First-principles data

monoclinic O₂Zr, La_Zr-Cl_O complex, charge +1, spin 1/2, on the O site with 3 Zr at a mean 2.09 Å, about C1 symmetry, nucleus: Zr with 7 O at 2.06 to 2.26 Å, 2.26 Å from the atom with the most spin | PBEsol on HSE06 geometries (remark: this charge is never the stable one; the isotropic part is numerically unsure by about 3 MHz; the isotropic part lacks core polarization) | isotropic hyperfine parameter a for zirconium-91: 5.36 MHz
HfO₄Zr [Pc, monoclinic], V_O-La_Hf complex, polar orthorhombic phase, Hf and Zr in alternate (001) planes, charge 0, spin 1/2, on the O site with 2 Hf and 1 Zr at a mean 2.11 Å, about C1 symmetry, nucleus: Zr with 6 O at 2.04 to 2.23 Å, with the most spin | PBEsol on HSE06 geometries (remark: the isotropic part is numerically unsure by about 3 MHz; the isotropic part lacks core polarization) | isotropic hyperfine parameter a for zirconium-91: -92.2 MHz